Within r2SCAN+rVV10, the reaction Co* + 2 Cl* + CH4(g) → Co vacancy + CoCl(CH3)(g) + HCl(g) at a top Co atom (originally bonded to 5 Cl) on CoCl2(10-14) (1.49 nm² cell) (remark: this method missed its lab check on which materials etch) is found to have an overall ΔE per removed atom of 4.80 eV. The etch reaction HfF4(s) + 4 Hacac(g) → Hf(acac)4(g) + 4 HF(g) of bulk HfF4 [C2/c] was studied in rev-vdW-DF2//r2SCAN+rVV10 (remark: only r2SCAN+rVV10 has a lab check's verdict), where its overall ΔE per removed atom equals 2.33 eV. The reaction Sn* + 4 F* + 3 SiCl4(g) → Sn vacancy + SnFCl3(g) + 3 SiFCl3(g) at a top Sn atom (originally bonded to 5 O and 1 F) on fluorinated (110)-oriented rutile SnO2 with a surface fluorine concentration of 9.3 atoms nm⁻² (cell area 1.29 nm²) was studied in HSE06-D3(BJ)//r2SCAN+rVV10 (remark: r2SCAN+rVV10 missed its lab check on which materials etch; sensitive to the slab's thickness), where its overall ΔE per removed atom equals 3.03 eV. The reaction Sc* + 3 F* + 2 HCl(g) → Sc vacancy + ScFCl2(g) + 2 HF(g) at a top Sc atom (originally bonded to 5 F) on (100) ScF3 at the fivefold site (cell area 1.62 nm²) was studied in ωB97M-V//r2SCAN+rVV10 (remark: r2SCAN+rVV10 missed its lab check on which materials etch; the vacancy's form may be peculiar to r2SCAN+rVV10), where its overall ΔE per removed atom equals 5.70 eV. The reaction Cu* + I* + 2 CO(g) → Cu vacancy + CuI(CO)2(g) at a top Cu atom (originally bonded to 3 I) on (110) facet of CuI (cell area 1.52 nm²) was studied in r2SCAN+rVV10 (remark: not checked against measurements; includes a rearrangement of the surface; the vacancy's form may be peculiar to r2SCAN+rVV10), where its overall ΔE per removed atom equals 0.92 eV. Within HSE06-D3(BJ)//r2SCAN+rVV10, the reaction Al* + 3 F* + H2(g) → AlHF2(g) + HF(g) at the added Al atom (originally bonded to 5 F) on α-AlF3(01-12) with one added AlF3 unit (1.92 nm² cell) (remark: r2SCAN+rVV10 missed its lab check on which materials etch) is found to have an overall ΔE per removed atom of 4.63 eV. The reaction Hf* + 4 F* + Hhfac(g) → HfF3(hfac)(g) + HF(g) at the added Hf atom (originally bonded to 6 F) on HfF4(100) with one added HfF4 unit (1.52 nm² cell) was studied in ωB97M-V//r2SCAN+rVV10 (remark: r2SCAN+rVV10 missed its lab check on which materials etch), where its overall ΔE per removed atom equals 1.99 eV. Within rev-vdW-DF2//r2SCAN+rVV10, the etch reaction LaF3(s) + HBr(g) → LaF2Br(g) + HF(g) of bulk LaF3 [P-3c1] (remark: only r2SCAN+rVV10 has a lab check's verdict) is found to have an overall ΔE per removed atom of 3.94 eV. The reaction In* + 3 HCl(g) + PMe3(g) → In vacancy holding 3 H + InCl3(PMe3)(g) at a top In atom (originally bonded to 5 O) on bare (111) facet of bixbyite-structured In2O3 (cell area 1.78 nm²) was studied in RPBE//r2SCAN+rVV10 (remark: not checked against measurements; the last uptake includes an O atom's return to its site), where its overall ΔE per removed atom equals -2.64 eV. Within RPBE//r2SCAN+rVV10, the etch reaction CuCl(s) + NH3(g) → Cu(NH2)(g) + HCl(g) of bulk CuCl [F-43m] (remark: only r2SCAN+rVV10 has a lab check's verdict) is found to have an overall ΔE per removed atom of 2.60 eV. The reaction Mg* + 2 HCl(g) + NH3(g) → Mg vacancy holding 2 H + MgCl2(NH3)(g) at a top Mg atom (originally bonded to 5 O) on bare (100) facet of MgO (cell area 1.41 nm²) was studied in r2SCAN+rVV10 (remark: not checked against measurements), where its overall ΔE per removed atom equals -0.26 eV. Within HSE06-D3(BJ)//r2SCAN+rVV10, the reaction Ga* + 3 F* + 3 SiCl4(g) → Ga vacancy + GaCl3(g) + 3 SiFCl3(g) at a top Ga atom (originally bonded to 3 F and 2 O) on fluorinated β-Ga2O3(010), with 11.6 F per nm² (1.37 nm² cell) (remark: r2SCAN+rVV10 missed its lab check on which materials etch; the surface is metastable, as it has a lower form) is found to have an overall ΔE per removed atom of 1.70 eV. The reaction Ga* + 3 F* + HCOOH(g) → Ga vacancy + GaF2(HCOO)(g) + HF(g) at a top Ga atom (originally bonded to 5 F) on GaF3(01-12) at its fivefold site (2.01 nm² cell) was studied in r2SCAN+rVV10 (remark: this method missed its lab check on which materials etch), where its overall ΔE per removed atom equals 4.29 eV. The reaction Hf* + 4 F* + 4 Si(CH3)3(OCH3)(g) → Hf vacancy + Hf(OCH3)4(g) + 4 SiF(CH3)3(g) at a top Hf atom (originally bonded to 5 F and 1 O) on non-crystalline HfO2 with 6.7 F atoms per square nanometre (cell area 1.19 nm²) was studied in RPBE//r2SCAN+rVV10 (remark: r2SCAN+rVV10 missed its lab check on which materials etch; one patch of a glass that a learned potential made; the surface is metastable, as it has a lower form), where its overall ΔE per removed atom equals 1.16 eV. The etch reaction NiCl2(s) + DME(g) → NiCl2(DME)(g) (DME = 1,2-dimethoxyethane) of bulk solid NiCl2 [R-3m] was studied in HSE06-D3(BJ)//r2SCAN+rVV10 (remark: only r2SCAN+rVV10 has a lab check's verdict), where its overall ΔE per removed atom equals 1.20 eV. The reaction Cu* + 2 Cl* + 2 Hdmae(g) → Cu vacancy + Cu(dmae)2(g) + 2 HCl(g) (dmae = 2-dimethylaminoethoxide) at a top Cu atom (originally bonded to 4 Cl) on (001) facet of CuCl2 (cell area 1.67 nm²) was studied in r2SCAN+rVV10 (remark: this method missed its lab check on which materials etch; a lower magnetic state may exist), where its overall ΔE per removed atom equals 3.44 eV. Within HSE06-D3(BJ)//r2SCAN+rVV10, the reaction Al* + 3 F* + HNMe2(g) → Al vacancy + AlF2(NMe2)(g) + HF(g) at a top Al atom (originally bonded to 3 F and 3 O) on fluorinated α-Al2O3(0001), with 10.2 F per nm² (in a rebuilt form of the surface, 1.37 nm² cell) (remark: r2SCAN+rVV10 missed its lab check on which materials etch; the starting site has a lower form; the surface has many rebuilt forms, and lower ones may exist) is found to have an overall ΔE per removed atom of 5.37 eV. The reaction Mg* + 2 F* + PMe3(g) → Mg vacancy + MgF2(PMe3)(g) at a top Mg atom (originally bonded to 5 F) on (110) facet of MgF2 (cell area 1.58 nm²) was studied in r2SCAN+rVV10 (remark: not checked against measurements), where its overall ΔE per removed atom equals 5.09 eV. Within r2SCAN+rVV10, the reaction Ni* + 2 F* + 2 SiCl4(g) → Ni vacancy + NiCl2(g) + 2 SiFCl3(g) at a top Ni atom (originally bonded to 5 F) on (110) facet of NiF2 (cell area 1.20 nm²) (remark: this method missed its lab check on which materials etch) is found to have an overall ΔE per removed atom of 3.40 eV. The reaction Zr* + 4 F* + CH3OH(g) → ZrF3(OCH3)(g) + HF(g) at the added Zr atom (originally bonded to 6 F) on β-ZrF4(100) with one ZrF4 adunit (cell area 1.54 nm²) was studied in RPBE//r2SCAN+rVV10 (remark: r2SCAN+rVV10 missed its lab check on which materials etch), where its overall ΔE per removed atom equals 0.21 eV. Within RPBE//r2SCAN+rVV10, the etch reaction ZnCl2(s) + HCOOH(g) → ZnCl(HCOO)(g) + HCl(g) of bulk solid ZnCl2 [Pna21] (remark: only r2SCAN+rVV10 has a lab check's verdict) is found to have an overall ΔE per removed atom of 1.01 eV. Within r2SCAN+rVV10, the reaction Zr* + 4 F* + 2 CO(g) → Zr vacancy + ZrF4(CO)2(g) at a top Zr atom (originally bonded to already come out onto the surface, 6.4 Å from its site, and has 6 F) on m-ZrO2(-111) fluorinated to 18.0 F per nm² (with surface reconstruction, 1.33 nm² surface cell) (remark: not checked against measurements; the surface has many rebuilt forms, and lower ones may exist; the surface is metastable, as it has a lower form) is found to have an overall ΔE per removed atom of 1.91 eV. Within rev-vdW-DF2//r2SCAN+rVV10, the etch reaction Mo(s) + 2 Hacac(g) → Mo(acac)2(g) + H2(g) of bulk Mo [Im-3m] (remark: only r2SCAN+rVV10 has a lab check's verdict) is found to have an overall ΔE per removed atom of 1.97 eV. The reaction Ca* + 2 F* + Al(CH3)3(g) → Ca vacancy + CaF(CH3)(g) + AlF(CH3)2(g) at a top Ca atom (originally bonded to 7 F) on (111) facet of CaF2 (cell area 1.52 nm²) was studied in ωB97M-V//r2SCAN+rVV10 (remark: r2SCAN+rVV10 missed its lab check on which materials etch), where its overall ΔE per removed atom equals 7.20 eV.